rutile SnO2; r2SCAN meta-GGA; bulk elastic modulus: 209 GPa [observed: bulk modulus 205 GPa]
BiNbLi2O6 (space group R3); SevenNet-0 (machine-learned potential); bulk elastic modulus: 64 GPa
B2 CuSc; DFT-LDA; bulk elastic modulus: 106 GPa
Ba2NbTiO6 (space group P4/mmm); DFT (PBEsol); bulk elastic modulus: 182 GPa
Zn7S6Se (space group R3m); SevenNet-l3i5 (machine-learned potential); bulk elastic modulus: 68 GPa
zinc-blende HgS; DFT (PBE); bulk elastic modulus: 51 GPa [observed: HgS (phase not stated): bulk modulus 68.6 GPa]
CdPbSe2 (space group Pmn21); PET-MAD-S 1.6 (machine-learned potential); bulk elastic modulus: 19 GPa
Cd4Hg2Se3Te3 (space group P3m1); r²SCAN+D3(BJ); bulk elastic modulus: 47 GPa
AgScI4 (space group P2/m); DFT-LDA; bulk elastic modulus: 19 GPa
SnGeSi14 (space group P-42m); GFN1-xTB (tight binding); bulk elastic modulus: 83 GPa
W2MoO9 (space group P-3m1); MACE-MPA-0 (machine-learned potential); bulk elastic modulus: 200 GPa
P2Se3 (space group R-3m); PBE+D3(BJ); bulk elastic modulus: 48 GPa